Simulation summary

AlN (aluminum nitride), Zn$_\text{Al}$ defect, charge 0, spin 1/2, about C3v symmetry, nucleus: Zn with 4 N at 1.97 to 2.23 Å, part of the defect, 2.23 Å from the atom with the most spin
functional: PBEsol on HSE06 geometries
remark: the isotropic part lacks core polarization
⁶⁷Zn Fermi contact parameter a: -13.3 MHz
axial component (A∥ − A$_{iso}$)/2 of the ⁶⁷Zn hyperfine tensor: 8.24 MHz

bixbyite indium(III) oxide (#206), Zn$_\text{In}$-Ge$_\text{In}$ pair, charge +1, spin 1/2, on the In site with 6 O at a mean 2.18 Å and the In site with 6 O at a mean 2.19 Å, about C1 symmetry, nucleus: Zn with 5 O at 2.04 to 2.19 Å, part of the defect, 2.19 Å from the atom with the most spin
functional: r2SCAN on HSE06 geometries
remark: a lower, rearranged state exists; the isotropic part lacks core polarization
⁶⁷Zn Fermi contact parameter a: -44.2 MHz
axial component (A∥ − A$_{iso}$)/2 of the ⁶⁷Zn hyperfine tensor: -5.32 MHz

MgO (magnesia), Zn$_\text{Mg}$ defect, charge +1, spin 1/2, about D2h symmetry, nucleus: Zn with 6 O at 2.02 to 2.13 Å, part of the defect, 2.02 Å from the atom with the most spin
functional: DD-PBE0 on HSE06 geometries
remark: the isotropic part lacks core polarization
⁶⁷Zn Fermi contact parameter a: -94.4 MHz
axial component (A∥ − A$_{iso}$)/2 of the ⁶⁷Zn hyperfine tensor: 14.8 MHz

ZnO (zinc(II) oxide), v$_\text{O}$-Ag$_\text{Zn}$ pair, charge 0, spin 1/2, about Cs symmetry, nucleus: Zn with 3 O at 1.93 to 1.94 Å, 2.79 Å from the atom with the most spin
functional: PBEsol on HSE06 geometries
remark: this charge is never the stable one; the isotropic part lacks core polarization
⁶⁷Zn Fermi contact parameter a: 38.9 MHz
axial component (A∥ − A$_{iso}$)/2 of the ⁶⁷Zn hyperfine tensor: 4.97 MHz